{"formula": "solid Zr(C7H7)(C5H4Me) (C7H7 has SMILES C1=CC=C[CH-]C=C1)", "case": "molecular crystal, space group P21/c, 4 formula units per primitive cell", "xc": "r²SCAN+rVV10//rev-vdW-DF2", "remark": "the same calculation in rev-vdW-DF2 missed its lab check on differences between like compounds", "static sublimation energy without vibrational contributions [kJ/mol]": 111.8, "heat of sublimation at 298 K [kJ/mol]": 106.1}
{"formula": "H-saturated Si(001)-(2×1) surface", "case": "reaction GaCH3(g) + H* → GaH(CH3)* (insertion in a surface bond) at a surface Ge atom next to Si, cell area 2.36 nm²", "xc": "HSE06-D3(BJ)//r²SCAN+rVV10 with a ωB97M-V cluster correction", "remark": "not checked against measurements", "activation energy from the adsorbed state [eV]": 1.20, "relative energy of the TS (separated reactants = 0) [eV]": 0.72, "activation energy of the backward reaction [eV]": 1.96}
{"formula": "O at an interstitial site in amorphous In-Zn oxide (In:Zn = 5:1 at. ratio)", "case": "at a site where it rests at charge 0 as a peroxide ion, with O bonded to In at 2.19 Å, In at 2.20 Å, In at 2.64 Å, and O bonded to In at 2.13 Å, In at 2.29 Å, Fermi level at the conduction band minimum, against ½O2", "xc": "DD-PBE0", "remark": "a learned potential made the glass; not checked against measurements, and a related check on crystals missed; a single hole may be bound too weakly; one site in one model", "defect formation energy E^f[X^q] for q = -1 [eV]": 0.54}
{"formula": "reduced-density amorphous InGaZnO4 (ρ = 4.75 g cm⁻³)", "case": "Ga atom (with a share of the trapped electrons; neighbours O at 1.88, 1.89 and 2.04 Å; nearest metal Zn at 2.87 Å; 1.6 Å from the defect) at an O vacancy (charge 0; the missing O was bonded to 1 In, 2 Ga and 1 Zn; nearest metals Ga at 1.6 Å, In at 2.1 Å, Ga at 2.2 Å, Zn at 2.5 Å and Ga at 2.9 Å)", "xc": "LAK ΔSCF on r²SCAN geometries", "remark": "not checked against measurements; a learned potential made the glass", "Ga 2p binding energy relative to the average for gallium in the defect-free film [eV]": -0.87}
{"formula": "splitting of CHCHC(O)CHCHCCH* into co-products CHCHC(O)CHCHC* and CH* on the (110) face of molybdenum", "xc": "rev-vdW-DF2", "TS bond distance of the cleaving C–C bond [Å]": 2.02, "magnitude of the imaginary frequency at the transition state in the rigid-slab approximation [cm^-1]": 330, "net Bader charge of the adsorbate at the transition state [e]": -3.09, "ZPE correction to Ea,fwd [eV]": -0.06}
{"formula": "gaseous SnH2(OH)2⁺", "case": "doublet, cation of: dihydridodihydroxotin", "xc": "ωB97X-D3(BJ)", "centre-to-ligand Sn–H distance [Å]": 1.669, "centre-to-ligand Sn–O distance [Å]": 2.024, "angle between two Sn–H bonds [deg]": 133, "smallest H–Sn–O valence angle [deg]": 106, "largest H–Sn–O bond angle [deg]": 113, "angle between two Sn–O bonds [deg]": 67}
{"formula": "CH_Se defect in free-standing single-layer 2H-MoSe2", "xc": "r²SCAN+rVV10", "equilibrium charge state at midgap [e]": -1}
{"formula": "added ruthenium atom in sp²-hybridized amorphous BN", "case": "charge state q = -1, lowest-energy site per supercell, averaged over supercells", "xc": "r2SCAN", "remark": "this method missed its lab check; the glass is a bond-switching model", "dNN of Ru [Å]": 2.07}